First-principles data

Within r2SCAN, Sn3O4 [Pbam] is found to have a density of 6.085 g/cm³, a mean distance to the nearest neighbour of 2.106 Å, a lattice constant a of 7.520 Å, a lattice constant b of 9.405 Å, a lattice constant c of 3.242 Å and a mean distance from Sn to its 6 nearest neighbours of 2.440 Å. BaSr2Cu3As3 [R32] was studied in r2SCAN, where its density equals 5.750 g/cm³, its mean distance to the nearest neighbour equals 2.730 Å, its lattice constant a equals 7.359 Å, its lattice constant c equals 13.45 Å, its mean distance from Sr to its 12 nearest neighbours equals 3.320 Å and its mean distance from Ba to its 12 nearest neighbours equals 3.329 Å. HfV [Pm-3m] was studied in r2SCAN, where its density equals 10.17 g/cm³, its mean distance to the nearest neighbour equals 2.897 Å, its mean distance from V to its 8 nearest neighbours equals 2.897 Å and its mean distance from Hf to its 8 nearest neighbours equals 2.897 Å. ordered NbPtS2Te0.5Se1.5 [P1] was studied in r²SCAN+D3(BJ), where its density equals 7.013 g/cm³, its mean distance to the nearest neighbour equals 2.440 Å, its lattice constant a equals 6.879 Å, its lattice constant b equals 6.911 Å, its lattice constant c equals 7.004 Å and its mean distance from Se to its 3 nearest neighbours equals 2.606 Å.